DFT results

YTa3O9 in P21/m / G0W0 from r2SCAN / hole complexity factor (G0W0) 5.0 / mh* (G0W0, lightest direction) 1.44 m_e / G0W0 hole effective mass along the heaviest direction 9.27 m_e / assured Nv*K* for holes from single-shot GW 2.0 / assured valence-band density of states effective mass in the G0W0 approximation 2.74 m_e
AgZnInSe3 in Cm / G0W0 from r2SCAN / hole complexity factor (G0W0) 4.4 / mh* (G0W0, lightest direction) 0.26 m_e / assured Nv*K* for holes from single-shot GW 3.4 / assured valence-band density of states effective mass in the G0W0 approximation 1.26 m_e
Mg₂HgSe₃ in Imm2 / G0W0 from r2SCAN / hole complexity factor (G0W0) 1.8 / mh* (G0W0, lightest direction) 0.34 m_e / G0W0 hole effective mass along the heaviest direction 6.04 m_e / assured Nv*K* for holes from single-shot GW 1.6 / assured valence-band density of states effective mass in the G0W0 approximation 1.08 m_e
SrCaGe in Pnma / G0W0 from r2SCAN / hole complexity factor (G0W0) 4.0 / mh* (G0W0, lightest direction) 0.25 m_e / G0W0 hole effective mass along the heaviest direction 3.90 m_e / assured Nv*K* for holes from single-shot GW 4.0 / assured valence-band density of states effective mass in the G0W0 approximation 1.28 m_e
BeAl2SiN4 in I-42m / G0W0 from r2SCAN / hole complexity factor (G0W0) 13.4 / mh* (G0W0, lightest direction) 1.21 m_e / G0W0 hole effective mass along the heaviest direction 1.22 m_e / assured Nv*K* for holes from single-shot GW 8.0 / assured valence-band density of states effective mass in the G0W0 approximation 4.90 m_e